Simulation summary

DFT-r2SCAN predicts that Cs4GaAlBi4 (Pnma) has a clamped-ion permittivity ε_∞ computed with the r2SCAN functional of 7.46. Eliashberg theory (on r²SCAN's linear response, with PBEsol's spin-orbit correction) predicts that hexagonal Au3Cu2K (P6/mmm, #191) (spin-orbit: if heavy) has an isotropic Eliashberg T_c of 0.0 K, a r2SCAN superconducting critical temperature from the anisotropic Eliashberg equations with any spin–orbit coupling (SOC) correction applied of 0.0 K, a total EPC strength of 0.28, a r2SCAN logarithmically averaged phonon energy ħω_log, with the spin-orbit coupling correction if any of 9.5 meV, a Sommerfeld coefficient γ (r2SCAN, SOC-corrected where applicable) of 4.81 mJ/(mol K²) and a λ × mean-squared phonon energy from r2SCAN (SOC correction included, if any) of 35 meV². r²SCAN+rVV10 gives PaNb3O10 (P6mm) a V/N of 13 Å³ per atom. r²SCAN+rVV10 predicts that monoclinic AsCsSb (C2/m, #12) has a V/N of 37 Å³ per atom.